Calculated properties

| crystal | space group | case | method | theoretical band gap [eV] |
|---|---|---|---|---|
| Ca4AsSbO | I4mm | -0.8% biaxial strain in the (100) plane | evGW@r2SCAN | 2.55 |